According to PBEsol+DMFT, the (100) surface of Sr2NiO3Cl in P4/nmm (9.5 Å film) has a largest lasting moment of a d shell in the paramagnet of 1.159 μB, a largest instantaneous moment of a d shell of 1.504 μB and a mass enhancement of the quasiparticles of 3.272. At the PBEsol+DMFT level, K4PdAs2 in R-3m, No. 166 shows a largest lasting moment of a d shell in the paramagnet of 0.095 μB, a largest instantaneous moment of a d shell of 0.703 μB and a mass enhancement of the quasiparticles of 1.032. According to PBEsol+DMFT, a (10-10)-oriented film of KCoCl3 (about 12 Å thick (on the ordered crystal's own axes), with Na for the outermost K) has a largest lasting moment of a d shell in the paramagnet of 2.851 μB and a largest instantaneous moment of a d shell of 2.878 μB. At the PBEsol+DMFT level, Nb2VO6 in C2/m, No. 12 shows a largest lasting moment of a d shell in the paramagnet of 2.951 μB and a largest instantaneous moment of a d shell of 3.020 μB. According to PBEsol+DMFT, pyrochlore Y2V2O7 has a largest lasting moment of a d shell in the paramagnet of 0.985 μB and a largest instantaneous moment of a d shell of 1.523 μB. According to PBEsol+DMFT, Hf3Cr2N5 in I4/mmm, No. 139 has a largest lasting moment of a d shell in the paramagnet of 2.979 μB and a largest instantaneous moment of a d shell of 3.266 μB. According to PBEsol+DMFT, cubic perovskite BaNbO3 has a largest lasting moment of a d shell in the paramagnet of 0.193 μB and a largest instantaneous moment of a d shell of 1.485 μB. According to PBEsol+DMFT, the SrNiSiN(100) surface in P4/nmm, No. 129 (5.6 Å film) has a largest lasting moment of a d shell in the paramagnet of 0.020 μB, a largest instantaneous moment of a d shell of 0.673 μB and a mass enhancement of the quasiparticles of 1.008. According to PBEsol+DMFT, Sc4MnCu3 in Pmmm, No. 47 has a largest lasting moment of a d shell in the paramagnet of 3.059 μB and a largest instantaneous moment of a d shell of 3.301 μB. According to PBEsol+DMFT, D03-ordered Fe3Al has a largest lasting moment of a d shell in the paramagnet of 2.295 μB and a largest instantaneous moment of a d shell of 2.596 μB. At the PBEsol+DMFT level, Ti_Cd in wurtzite CdS (5.56% Ti) shows a largest lasting moment of a d shell in the paramagnet of 1.916 μB and a largest instantaneous moment of a d shell of 2.108 μB. According to PBEsol+DMFT, body-centered cubic V has a largest lasting moment of a d shell in the paramagnet of 0.339 μB, a largest instantaneous moment of a d shell of 1.931 μB and a mass enhancement of the quasiparticles of 1.349. According to PBEsol+DMFT, a (001)-oriented film of Mn2Zn5 (about 10 Å thick ({11-23} on the underlying hexagonal axes), with Cr for the outermost Mn) has a largest lasting moment of a d shell in the paramagnet of 4.482 μB and a largest instantaneous moment of a d shell of 4.540 μB. According to PBEsol+DMFT, TaRu2Fe in Fm-3m, No. 225 has a largest lasting moment of a d shell in the paramagnet of 2.846 μB and a largest instantaneous moment of a d shell of 3.007 μB. At the PBEsol+DMFT level, TiMn2O6 in P-31m, No. 162 (remark: not the ground state) shows a largest lasting moment of a d shell in the paramagnet of 2.895 μB and a largest instantaneous moment of a d shell of 3.106 μB. According to PBEsol+DMFT, the (110) surface of ScIrCoIn in F-43m (8.9 Å film) has a largest lasting moment of a d shell in the paramagnet of 0.641 μB, a largest instantaneous moment of a d shell of 1.511 μB and a mass enhancement of the quasiparticles of 1.638. At the PBEsol+DMFT level, CrPd3 in Pm-3m, No. 221 shows a largest lasting moment of a d shell in the paramagnet of 4.143 μB and a largest instantaneous moment of a d shell of 4.261 μB. At the PBEsol+DMFT level, La2YMn4Sn4 in Immm, No. 71 (remark: not the ground state) shows a largest lasting moment of a d shell in the paramagnet of 3.696 μB and a largest instantaneous moment of a d shell of 3.802 μB. At the PBEsol+DMFT level, Sr3Fe2GaO9 in P-3m1 shows a largest lasting moment of a d shell in the paramagnet of 3.353 μB and a largest instantaneous moment of a d shell of 3.566 μB. At the PBEsol+DMFT level, VO in P4/nmm, No. 129 shows a largest lasting moment of a d shell in the paramagnet of 0.506 μB, a largest instantaneous moment of a d shell of 1.789 μB and a mass enhancement of the quasiparticles of 1.746. According to PBEsol+DMFT, Cu_Zr (q = 0) in CuMnZrS4 in Imma, No. 74 (28-atom cell) has a largest lasting moment of a d shell in the paramagnet of 3.629 μB and a largest instantaneous moment of a d shell of 3.804 μB. At the PBEsol+DMFT level, As_P in FePO4 in C2, No. 5 (1 in 4) shows a largest lasting moment of a d shell in the paramagnet of 4.696 μB and a largest instantaneous moment of a d shell of 4.724 μB. At the PBEsol+DMFT level, VPt3Te8 in P-3m1, No. 164 shows a largest lasting moment of a d shell in the paramagnet of 2.492 μB and a largest instantaneous moment of a d shell of 2.829 μB. According to PBEsol+DMFT, As_Te (4-fold site) in Cr4VTe8 in P-3m1, No. 164 (1 in 16) has a largest lasting moment of a d shell in the paramagnet of 3.255 μB and a largest instantaneous moment of a d shell of 3.498 μB. At the PBEsol+DMFT level, Ga_Fe in CuAl2-type Fe2B (1 in 16) shows a largest lasting moment of a d shell in the paramagnet of 1.184 μB and a largest instantaneous moment of a d shell of 2.071 μB. At the PBEsol+DMFT level, Ta3W3Mo in Cm shows a largest lasting moment of a d shell in the paramagnet of 0.000 μB and a largest instantaneous moment of a d shell of 1.736 μB. According to PBEsol+DMFT, the IrRhZnSn(110) surface in F-43m, No. 216 (4.4 Å film) has a largest lasting moment of a d shell in the paramagnet of 0.108 μB, a largest instantaneous moment of a d shell of 1.135 μB and a mass enhancement of the quasiparticles of 1.094. According to PBEsol+DMFT, Li_Mg (site 1 of 2) in Mg2MoInO6 in R3, No. 146 (1 in 8) has a largest lasting moment of a d shell in the paramagnet of 0.870 μB and a largest instantaneous moment of a d shell of 1.640 μB. According to PBEsol+DMFT, the (100) surface of ZrTiSn in I4/mmm (4.0 Å film) has a largest lasting moment of a d shell in the paramagnet of 0.635 μB, a largest instantaneous moment of a d shell of 1.764 μB and a mass enhancement of the quasiparticles of 1.300. According to PBEsol+DMFT, Cr_Zn in wurtzite ZnS in P63mc, No. 186 (25% Cr) has a largest lasting moment of a d shell in the paramagnet of 3.881 μB and a largest instantaneous moment of a d shell of 4.010 μB. According to PBEsol+DMFT, a nanosheet of V2CS2 in P-3m1, No. 164 (2 layers) has a largest lasting moment of a d shell in the paramagnet of 0.117 μB, a largest instantaneous moment of a d shell of 1.746 μB and a mass enhancement of the quasiparticles of 1.164. According to PBEsol+DMFT, the (110) surface of ScZrRu2 in Fm-3m (4.5 Å film) has a largest lasting moment of a d shell in the paramagnet of 0.141 μB, a largest instantaneous moment of a d shell of 1.483 μB and a mass enhancement of the quasiparticles of 1.136.